Computed values

At the DFT-PBEsol level, a neutral Pt-on-Ga antisite (5-fold site) in La2Pt4Ga3Si (P-4m2) (30-atom cell, from the pure elements) shows a ΔEf of 1.11 eV.

According to BEEF-vdW, a neutral iridium vacancy defect in hexagonal GeHfIr (P63mc) (relative to the pure elements, supercell of 36 atoms) (remark: doubtful: it includes the strain energy of another functional's geometry) has a ΔEf of 1.56 eV.

According to hybrid DFT (HSE06), a neutral uranium vacancy defect (site 1 of 2) in rhombohedral tricalcium uranate (R-3) (relative to the pure elements, supercell of 40 atoms) (remark: doubtful: it includes the strain energy of another functional's geometry) has a ΔEf of 23.12 eV.

According to DFT (LDA), a neutral selenium-on-sulfur antisite (site 1 of 6) in rhombohedral Cd4Hg3S6Se (R3m) (relative to the pure elements, supercell of 42 atoms) (remark: doubtful: it includes the strain energy of another functional's geometry) has a ΔEf of 0.19 eV.